First-principles data

We ran r2SCAN+rVV10 on bis(ethylcyclopentadienyl)ruthenium adsorbed on a full inhibitor layer of (dimethylamino)trimethylsilane (bound by SiMe3(NMe2) → SiC5H14N* + ½ H2; 1.9 per nm²) on bare Ru(0001) surface (1.57 nm² cell) (remark: not checked against measurements) and found that its E_ads of the molecule (negative = bound) is -0.63 eV. When (cyclopentadienyl)trimethoxohafnium adsorbed on a full inhibitor layer of bis(dimethylamino)dimethylsilane (bound by SiMe2(NMe2)2 + H* → SiC4H12N* + C2H7N; 2.1 per nm²) on amorphous SiO2 surface with an OH density of 4.1 nm⁻² (1.45 nm² cell) is calculated with r2SCAN+rVV10 (remark: not checked against measurements; one patch of a glass that a learned potential made; the slab has a lower form), the E_ads of the molecule (negative = bound) is -0.76 eV. We ran rev-vdW-DF2//r2SCAN+rVV10 on (diisopropylamino)silane adsorbed on amorphous Si3N4 with surface densities of 4.3 NH2 and 4.3 NH per nm² (1.16 nm² cell) (remark: not checked against measurements; one patch of a glass that a learned potential made; the slab has a lower form) and found that its E_ads of the molecule (negative = bound) is -0.59 eV. We ran optB88-vdW//r2SCAN+rVV10 on (cyclopentadienyl)tris(dimethylamido)hafnium adsorbed on a full inhibitor layer of HCOOH (bound by HCOOH → CHO2* + ½ H2; 6.7 per nm²) on bare Cu(111) (1.48 nm² cell) (remark: not checked against measurements) and found that its E_ads of the molecule (negative = bound) is -1.15 eV. When bis(ethylcyclopentadienyl)ruthenium adsorbed on a full inhibitor layer of pyridine (bound by pyridine → C5H4N* + ½ H2; 4.7 per nm²) on bare W(110) (1.48 nm² cell) is calculated with optB88-vdW//r2SCAN+rVV10 (remark: not checked against measurements), the E_ads of the molecule (negative = bound) is -0.89 eV. When MoO2Cl2 adsorbed on a full inhibitor layer of iodoethane (bound by EtI + H* → C2H5* + HI; 4.5 per nm²) on amorphous Al2O3 surface with an OH density of 7.2 nm⁻² (1.11 nm² cell) is calculated with ωB97M-V//r2SCAN+rVV10 (remark: not checked against measurements; one patch of a glass that a learned potential made; the slab has a lower form), the E_ads of the molecule (negative = bound) is -1.07 eV. We ran ωB97M-V//r2SCAN+rVV10 on tetrakis(tert-butoxo)hafnium adsorbed on a full inhibitor layer of butylphosphonic acid (bound by BuPO3H2 + OH* → PC4H10O3* + H2O; 3.3 per nm²), less one molecule per cell, on amorphous HfO2 surface with an OH density of 6.7 nm⁻² (1.19 nm² cell) (remark: not checked against measurements; crowded by its periodic images; one patch of a glass that a learned potential made) and found that its E_ads of the molecule (negative = bound) is -1.49 eV.